Within HSE06 on r2SCAN geometries, a Ga atom (bonded to 4 O; 3.42 Å from the defect) at interstitial H (charge -1; as H on metal; nearest metals Ga at 1.6 Å, In at 2.7 Å, Ga at 2.7 Å, Ga at 2.9 Å and Zn at 2.9 Å) in a-InGaZnO<sub>4</sub> at a low density of 5.24 g/cm³ (remark: such values missed their lab check; a learned potential made the glass; usually not the lowest form at this charge) is found to have a ⁷¹Ga C_Q of -7.9 MHz. A Ga atom (neighbours O at 1.83, 1.86, 1.87 and 1.89 Å; nearest metal Ga at 3.09 Å; 2.32 Å from the defect) at interstitial H (charge +1; as a hydroxyl; nearest metals Ga at 2.3 Å, Zn at 2.4 Å, Ga at 3.3 Å, Zn at 3.3 Å and Zn at 3.4 Å) in amorphous phase of In-Ga-Zn-O with 1:3:2 cation stoichiometry was studied in r²SCAN (remark: such values missed their lab check; a learned potential made the glass; the sign means little, as η is near 1), where its ⁷¹Ga C_Q equals -14.1 MHz and its asymmetry η<sub>Q</sub> of the quadrupole coupling tensor equals 0.95. Within HSE06 on r2SCAN geometries, a Ga atom (bonded to 4 O; 2.52 Å from the defect) at interstitial H (charge -1; as a hydroxyl; nearest metals Ga at 2.5 Å, Ga at 2.5 Å, Zn at 2.9 Å, Ga at 3.0 Å and Ga at 3.2 Å) in non-crystalline Ga-Zn oxide of metal composition Ga:Zn = 2:1 (remark: such values missed their lab check; a learned potential made the glass; metals trap two of the electrons, and in HSE06 such forms are almost never as stable as charge +1; includes a lasting rearrangement of the glass; the sign means little, as η is near 1) is found to have a ⁷¹Ga C_Q of 15.0 MHz. Within r2SCAN with semicore states, a Ga atom (bonded to 4 O at 1.82 to 1.88 Å) in amorphous phase of In-Ga-Zn-O with 1:1:2 cation stoichiometry (pristine structure from quench run 5) (remark: such values missed their lab check; a learned potential made the glass) is found to have a ⁷¹Ga C_Q of -12.5 MHz. A Ga atom (bonded to 4 O at 1.84 to 1.92 Å) in non-crystalline Ga-Zn oxide of metal composition Ga:Zn = 1:1 (pristine structure from quench run 2) was studied in LAK on r2SCAN geometries (remark: such values missed their lab check; a learned potential made the glass), where its ⁷¹Ga C_Q equals 19.3 MHz. A Ga atom (bonded to 5 O; 3.18 Å from the defect) at interstitial H (charge -1; as H on metal; nearest metals Ga at 1.5 Å, Ga at 1.9 Å, Ga at 2.9 Å, Ga at 3.2 Å and Ga at 3.3 Å) in Ga<sub>2</sub>O<sub>3</sub> (amorphous) was studied in r²SCAN (remark: such values missed their lab check; a learned potential made the glass; usually not the lowest form at this charge), where its ⁷¹Ga C_Q equals -20.0 MHz and its asymmetry η<sub>Q</sub> of the quadrupole coupling tensor equals 0.55. A Ga atom (with a share of the trapped electrons; neighbours O at 1.84, 1.94 and 2.07 Å; nearest metal Ga at 2.45 Å; 1.44 Å from the defect) at an O vacancy (charge 0; the missing O was bonded to 1 In and 2 Ga; nearest metals Ga at 1.4 Å, Ga at 1.6 Å, In at 2.6 Å, In at 3.8 Å and In at 3.9 Å) in non-crystalline In-Ga oxide of metal composition In:Ga = 1:1 was studied in LAK on r2SCAN geometries (remark: such values missed their lab check; a learned potential made the glass), where its ⁷¹Ga C_Q equals -40.0 MHz and its asymmetry η<sub>Q</sub> of the quadrupole coupling tensor equals 0.57. Within HSE06 on r2SCAN geometries, a Ga atom (bonded to 4 O; 3.93 Å from the defect) at an O vacancy holding two H (charge 0; as two H on metals; the missing O was bonded to 1 Ga and 3 Zn; nearest metals Zn at 1.6 Å, Ga at 1.9 Å, Zn at 1.9 Å, Zn at 3.0 Å and Zn at 3.2 Å) in non-crystalline Ga-Zn oxide of metal composition Ga:Zn = 1:2 (remark: such values missed their lab check; a learned potential made the glass) is found to have a ⁷¹Ga C_Q of 31.2 MHz. A Ga atom (bonded to 5 O at 1.83 to 2.20 Å) in amorphous In-Ga-Zn oxide (In:Ga:Zn = 2:1:2) (defect-free, quenched sample 2) was studied in r2SCAN with semicore states (remark: such values missed their lab check; a learned potential made the glass), where its ⁷¹Ga C_Q equals -33.8 MHz. A Ga atom (bonded to 4 O; 3.75 Å from the defect) at an O vacancy (charge 0; the missing O was bonded to 3 Ga; nearest metals Ga at 1.5 Å, Ga at 1.6 Å, Ga at 2.2 Å, Ga at 3.4 Å and Ga at 3.7 Å) in amorphous Ga-Zn oxide (Ga:Zn = 5:1) was studied in HSE06 on r2SCAN geometries (remark: such values missed their lab check; a learned potential made the glass), where its ⁷¹Ga C_Q equals 27.6 MHz. Within r²SCAN, a Ga atom (bonded to 4 O; 2.49 Å from the defect) at interstitial H (charge -1; as H on metal; nearest metals In at 1.7 Å, Ga at 2.5 Å, Ga at 2.6 Å, Zn at 3.2 Å and Ga at 3.3 Å) in amorphous In-Ga-Zn oxide (In:Ga:Zn = 2:2:1) (remark: such values missed their lab check; a learned potential made the glass; usually not the lowest form at this charge; includes a lasting rearrangement of the glass) is found to have a ⁷¹Ga C_Q of 16.5 MHz and an asymmetry η<sub>Q</sub> of the quadrupole coupling tensor of 0.64. Within HSE06 on r2SCAN geometries, a Ga atom (bonded to 5 O; 3.85 Å from the defect) at interstitial H (charge +1; as a hydroxyl; nearest metals In at 2.5 Å, In at 2.6 Å, Ga at 2.6 Å, In at 2.6 Å and In at 2.7 Å) in non-crystalline In-Ga oxide of metal composition In:Ga = 2:1 (remark: such values missed their lab check; a learned potential made the glass) is found to have a ⁷¹Ga C_Q of -8.1 MHz.